When the reaction O-MoCl4* + Si2H6 → O-MoHCl3* + SiH2(SiH3)Cl (ligand swap with a co-reactant; following O-H* + MoCl5 → O-MoCl4* + HCl; the grafted Mo is bonded to one O of the surface) on α-cristobalite SiO2(101) with 4.9 single silanols per nm² (1.63 nm² cell) is calculated with r2SCAN+rVV10 (remark: not checked against measurements), the E_a from the adsorbed state is 0.65 eV, the ΔE‡ measured from the infinitely separated reactants is 0.33 eV, the E_a,rev (from adsorbed products) is 0.83 eV and the energetic span of the reaction path, desorption included (largest rise from any state to a later one) is 0.65 eV.
When the etch step (*Si)2(*SiF)Si• + HBr(g) → (*Si)2(*SiF)SiBr + H(g) (the dangling bond taking Br from HBr) on (2×1)-reconstructed Si(100) carrying one F on every dimer atom (1.18 nm^2 surface supercell) is calculated with RPBE//r2SCAN+rVV10 (remark: r2SCAN+rVV10 missed its lab check on barriers; semilocal DFT tends to lower or remove radicals' barriers), the E_a from the adsorbed state is 0.61 eV, the relative energy of the transition state, with the separated reactants as zero is 0.73 eV, the reverse activation barrier relative to the adsorbed products is 0.07 eV and the effective barrier including desorption, defined as the largest rise from any state to a later state is 0.73 eV.